Computed values

Crystal & Symmetry & System & Functional & Result \\
\hline
Hf4Sc3Zr4 & #2 & V_Sc× (next to 5 Hf, 2 Sc and 5 Zr), calculated in a cell of 44 atoms & DFT (PBEsol) & average DOS within approximately ±0.4 eV of the Fermi level 1.349 states/eV per atom \\
L21 Co2GaV & - & - & DFT-LDA & average DOS within approximately ±0.4 eV of the Fermi level 0.999 states/eV per atom; electron spin polarization in an energy window around E_F 19.14 % \\